Calculated properties

HSE06 hybrid DFT predicts that a neutral palladium vacancy in orthorhombic intermetallic Sc4PdGa3 [Pmm2, No. 25] (32-atom cell) has a mean density of states in a window of roughly ±0.4 eV centred on EF of 0.565 states/eV per atom.

HSE06 hybrid DFT gives hexagonal intermetallic CuZn15 [P-6m2, No. 187] (remark: doubtful) a mean density of states in a window of roughly ±0.4 eV centred on EF of 0.141 states/eV per atom.

HSE06 hybrid DFT gives a neutral silicon vacancy in trigonal strontium gold silicide SrAuSi [P3m1, No. 156] (54-atom cell) a mean density of states in a window of roughly ±0.4 eV centred on EF of 0.418 states/eV per atom.

GGA-PBEsol gives a neutral palladium vacancy in tetragonal intermetallic PtPdNi2 [P4/mmm, No. 123] (32-atom cell) a mean density of states in a window of roughly ±0.4 eV centred on EF of 1.533 states/eV per atom, an electron spin polarization in an energy window around EF of -44.46 % and a max. atomic spin moment ms of 0.789 μ_B.

HSE06 hybrid DFT gives NaSrRu2O6 [Pmc21] a mean density of states in a window of roughly ±0.4 eV centred on EF of 0.103 states/eV per atom and a max. atomic spin moment ms of 1.482 μ_B.

r2SCAN+D3(BJ) predicts that PTe [C2/m] (remark: doubtful: the cells may differ in a second way, such as a distortion that only some of them made, so their differences needn't come from the stated change) has a mean density of states in a window of roughly ±0.4 eV centred on EF of 0.241 states/eV per atom.

r2SCAN+SOC predicts that cerium at the zirconium position in rocksalt ZrC (1 in 16) has a mean density of states in a window of roughly ±0.4 eV centred on EF of 0.162 states/eV per atom.

r2SCAN meta-GGA predicts that Au substituting for Ir (next to 10 Ir and 2 Ti) in TiIr7 [Fm-3m] (1 in 28) has a mean density of states in a window of roughly ±0.4 eV centred on EF of 0.700 states/eV per atom.

TM predicts that infinite-layer CuCaO2 has a mean density of states in a window of roughly ±0.4 eV centred on EF of 0.176 states/eV per atom.

r2SCAN meta-GGA predicts that manganese at the zirconium position (site 1 of 3) in rhombohedral zirconium niobium carbide Zr6NbC7 [R-3m, No. 166] (1 in 18) has a mean density of states in a window of roughly ±0.4 eV centred on EF of 0.198 states/eV per atom, an electron spin polarization in an energy window around EF of 1.46 %, a net magnetic moment of the simulation cell (spin only) of 2.798 μ_B and a max. atomic spin moment ms of 3.015 μ_B.

r2SCAN-L gives oxygen at the carbon position in hexagonal zirconium tantalum aluminum carbide ZrTaAlC [P63mc, No. 186] (12.5% O) a mean density of states in a window of roughly ±0.4 eV centred on EF of 0.344 states/eV per atom.

r2SCAN meta-GGA predicts that vanadium at the zirconium position in rhombohedral intermetallic Zr2PdAl3 [R-3m, No. 166] (1 in 8) has a mean density of states in a window of roughly ±0.4 eV centred on EF of 0.544 states/eV per atom, an electron spin polarization in an energy window around EF of -14.23 %, a net magnetic moment of the simulation cell (spin only) of 7.59 μ_B and a max. atomic spin moment ms of 2.635 μ_B.